DFT results

* 2H-WS2 (P63/mmc), interstitial Ar: r2SCAN+rVV10 distance from the Ar atom to its nearest neighbour, S (charge 0) 2.64 Å
* C2/m β-Ga2O3 with 1.67% Ta substitution on the Ga sublattice (6.3×10²⁰ dopants/cm³), periodically repeated neutral dopants, site with 6 O neighbors, r2SCAN lattice constants of the pristine host, no SOC: LAK on r2SCAN geometries (remark: not checked against measurements) Fermi level above the conduction band edge (undoped host with as many electrons in jellium) 0.820 eV
* reactant complex of the gas-phase reaction RuCp2 + Si(OH)4 → Ru(OSi(OH)3)Cp + CpH, singlet; second reactant: a molecular model of a silanol, in a model with no Si-H; surface modeled: silica: ωB97X-D3(BJ) H-C distance (bond that the reaction forms) 2.53 Å, H-C Mayer bond order (bond that the reaction forms) 0.00
* C/Ti5Si3(0001) adlayer system with atomic C on the mixed Si/Ti termination, 1.44 nm² of surface per periodic cell: RPBE//rev-vdW-DF2 (remark: not checked against measurements; the program warned about an electronic state) mean formation energy per adsorbate (0.7 per nm², against CH4(g) and H2(g)) -0.78 eV
* gas-phase reaction CoF(CO)3⁻ → Co(CO)3⁻ + F: ωB97M-V//ωB97X-D3(BJ) (remark: not checked against measurements; far from the other functionals; the double hybrid and the other functionals disagree) dissociation energy at 0 K 4.44 eV
* N1 W2 (I41/amd), r²SCAN geometry: LAK (remark: the lattice has imaginary phonons at 295 K in one or more functionals) ballistic conductance per area (across the (001) plane) 0.713 ×10¹⁵ S/m², ballistic conductance per area (across the (100) plane) 0.866 ×10¹⁵ S/m², ballistic conductance per area (across the (110) plane) 0.860 ×10¹⁵ S/m², ballistic conductance per area (across the (101) plane) 0.858 ×10¹⁵ S/m², ballistic conductance per area (across the (111) plane) 0.859 ×10¹⁵ S/m²
* Mo2 N1 (I41/amd), self-supporting film (orientation (100), thickness 0.43 nm), 2 monolayers: PBEsol on rescaled r2SCAN geometries (remark: this method missed its lab check on elements' work functions) work function 4.18 eV
* low quartz (SiO2), Na(i), charge 0, spin 1/2, about C1 symmetry, nucleus: O with 2 Si at 1.59 to 1.69 Å, 1.69 Å from the atom with the most spin: DD-PBE0 on HSE06 geometries (remark: this charge is never the stable one) isotropic ¹⁷O hyperfine coupling a -135 MHz, axial ¹⁷O hyperfine coupling b (A∥ = a + 2b) -16.7 MHz, quadrupole coupling eQVzz/h of ¹⁷O -4.37 MHz, net spin on the atom (in its Voronoi cell) 0.117 electrons
* (Zn, Si)-codoped w-GaN with Zn on 12.5% and Si on 12.5% of cation sites, zero external stress, random alloy modelled by one Ga36Zn6Si6N48 SQS, no domain walls: r2SCAN (remark: the same calculation in r2SCAN+rVV10 missed its lab check) piezoelectric constant d33 2.4 pm/V, piezoelectric constant d31 -1.3 pm/V, piezoelectric constant d15 -2.9 pm/V, piezoelectric constant d33,f of a clamped film (along c) 1.71 pm/V
* wurtzite GaN with Sc on 41.7% of the cation sites, with the dopants confined to every second basal plane, stress-free, Ga28Sc20N48 cell, lowest unconstrained path found for polarization reversal in 48 formula units: r2SCAN+rVV10 volume per cation site (at the transition state) 25.56 Å³, c/a ratio (at the transition state) 1.594, computed band gap (at the transition state) 2.37 eV
* monoclinic ZrO2 (P21/c), Au on Zr's site: G0W0@r2SCAN + r2SCAN relaxation energies (remark: spin-orbit coupling matters here, and is left out; less sure for a partly filled d or f shell; a charge may not be stable; the host's gap may be too narrow; not converged with the cell's size; not checked against measurements) transition level above valence band (-1/-2) 3.24 eV, transition level above valence band (-2/-3) 3.20 eV
* elementary step ZnCl2* + * → ZnCl* + Cl* on Ir(111): r2SCAN+rVV10//rev-vdW-DF2 (remark: the same calculation in rev-vdW-DF2 missed its lab check) activation barrier from the adsorbed reactant 0.25 eV, energy of the transition state relative to the gas-phase reactant -1.94 eV
* H at an interstitial site in low-density amorphous InGaZnO4, ρ = 5.53 g cm⁻³: HSE06 (relaxed in HSE06) (remark: a learned potential made the glass; not checked against measurements; leaves out levels buried in the valence band; some of its traps are shallow in r2SCAN, and may ionise in a larger cell) standard deviation over sites of the filled Kohn-Sham defect level (charge -1, as a hydroxyl beside two trapped electrons) 0.34 eV
* heavily doped GaAs (F-43m) with 3.7% substitution of Ga by Zn ([Zn] = 8.1×10²⁰ cm⁻³), periodic charge-neutral doping, pristine r2SCAN lattice constants, SOC not included: LAK on r2SCAN geometries (remark: not checked against measurements) band velocity relative to the undoped band's (corrected for the array's band folding, at the Fermi surface) 0.99, spectral weight kept by the unfolded band (at the Fermi surface) 94 %, share of the band on Zn (at the Fermi surface) 3.2 %, share of the band on the replaced atom before doping (at the Fermi surface) 1.1 %
* N2 O1 Si2 (Cmc21), (H(i) + Al(Si)) complex, charge 0, atom: N with 1 H at 1.03 Å, 2 Si at 1.78 to 1.79 Å and 1 Al at 1.96 Å, 1.0 Å from the defect: r2SCAN ΔSCF (remark: such values missed their lab check) core-level N 1s binding-energy shift (relative to the perfect crystal) 1.81 eV, initial-state part of the N 1s shift (relative to the perfect crystal) 1.54 eV, final-state (screening) part of the N 1s shift (relative to the perfect crystal) 0.27 eV
* Cu2 O1 (Pn-3m), As(Cu): HSE06 (remark: spin-orbit coupling matters here, and is left out; a charge may not be stable) transition level above valence band (-1/-2) 1.80 eV, transition level below conduction band (-1/-2) 0.23 eV
* gas-phase reaction BMe3(CO) → BMe3 + CO: CCSD(T)//PBE0-D3(BJ) bond dissociation enthalpy at 298 K 3.3 kJ/mol
* (Ca, Zr)-codoped w-GaN with Ca on 8.33% and Zr on 8.33% of cation sites, (0001) thin film under 0% biaxial strain, one quasirandom Ga40Ca4Zr4N48 supercell: r2SCAN+rVV10 effective coordination number of N 3.8, mean bond length of N 1.970 Å
* neutral Y atom interacting with a neutral La atom in vacuum, classical trajectories on the repulsive branch of the lowest potential curve found, at the stated c.m. energy: scalar-relativistic ωB97M-V (remark: not checked against measurements) momentum-transfer cross section (at 100 eV) 5.71 Å², momentum-transfer cross section (at 300 eV) 3.57 Å², momentum-transfer cross section (at 1000 eV) 1.92 Å², momentum-transfer cross section (at 3000 eV) 1.03 Å²
* PbTiO3 perovskite, P4mm symmetry, cell clamped at its zero-stress size and shape, pseudocubic a ≤ b ≤ c, single domain, T = 0 K: r2SCAN+rVV10 with PBEsol's Born charges and ε∞ (remark: this method missed its lab check; functionals give different forms of the perovskite cell; the cell is polar, so this may be a frozen ferroelectric's response) permittivity between fields of ±1 MV/cm (along b) 89.8, polarization induced by 1 MV/cm (along b) 7.87 μC/cm², energy density stored at 1 MV/cm (along b) 3.89 J/cm³
* In1 Sb1 (F-43m), 1/6[11-2](111) slip, glide set, ε_∥ = +2% (biaxial, in the slip plane, tension positive): r2SCAN (remark: not checked against measurements) unstable stacking fault energy (relaxed only along the normal) 840 mJ/m², fraction of the slip at the energy's maximum (relaxed only along the normal) 0.5, greatest restoring stress (relaxed only along the normal) 10.07 GPa, fault energy after the whole slip (relaxed only along the normal) 40.4 mJ/m²
* rutile TiO2, Ca(Ti): r2SCAN with HSE06 band edges (remark: the host's gap is unsure; the carriers probably lie mostly on the host's atoms) transition level above valence band (0/-2) 0.12 eV, transition level below conduction band (0/-2) 3.26 eV
* the gas-phase reaction AlH2(OtBu) → AlH2(OH) + Me2C=CH2: ωB97M(2)//PBE0-D3(BJ) (remark: not checked against measurements) activation enthalpy at 298 K (one step) 249.8 kJ/mol
* dissociative electron capture by CF to give C + F⁻ in the gas phase: CCSD(T)//ωB97X-D3(BJ) (remark: not checked against measurements) thermochemical threshold energy at 0 K 2.26 eV